Computed values

When ordered Hf0.75Zr0.25O2 [Amm2] ((001) biaxial strain, ε = +1%) is calculated with PBEsol, the E_strain is 3.979 meV atom⁻¹ and the mean biaxial stress (tension positive) is 5.694 GPa. We ran SevenNet-0 (machine-learned potential) on MnNi10 [C2/m] (under uniaxial strain of +3.6% in the [010] direction) and found that its E_strain is 6.103 meV atom⁻¹ and its σ_uniaxial (tensile > 0) is 5.173 GPa. We ran PET-OMAD-S+D3(BJ) (machine-learned potential) on Hg7Se5Te2 [R3m] ((0001) biaxial strain, ε = -0.75%) and found that its E_strain is 0.777 meV atom⁻¹ and its mean biaxial stress (tension positive) is -0.564 GPa. We ran PET-OMAD-S (machine-learned potential) on an isolated sheet of ordered GeSe0.5Te0.5 (in-plane εxx = εyy = -0.75%) and found that its E_strain is 0.853 meV atom⁻¹ and its average in-plane stress σ2D (+ tensile, − compressive) is -0.437 N/m.